r2SCAN+rVV10 predicts that wurtzite Zn0.67Mg0.33O with In on 4.17% of the cation sites and compensating vacancies on 2.08% of the cation sites (stress-free, one quasi-random Zn29Mg16In2O48 cell) has an average effective coordination number of Zn of 4.0, a mean bond distance of Zn to its bonded neighbours of 1.970 Å, an average effective coordination number of Mg of 4.0, a mean bond distance of Mg to its bonded neighbours of 1.967 Å, an average effective coordination number of In of 4.1 and a mean bond distance of In to its bonded neighbours of 2.083 Å. r2SCAN+rVV10 predicts that perovskite BaZrO$_{3}$ with 1 Zn and 2 Nb both substituting for Zr per 8 formula units (space group P4/m, lowest-energy configuration sampled, fully relaxed at zero pressure) (remark: not checked against measurements; its symmetry isn't settled) has an effective CN of Zn atoms of 5.8, a largest zinc shift from the ideal position of 0.00 Å, an average Nb–ligand bond length of 1.996 Å, a shortest Nb bond length of 1.954 Å, an effective CN of Nb atoms of 5.9 and a largest niobium shift from the ideal position of 0.00 Å.